## Mg1 Pd4 Sn2(0001) surface (R-3m, rhombohedral), 7.2 Å thick film
r2SCAN results
surface energy: 0.72 J/m²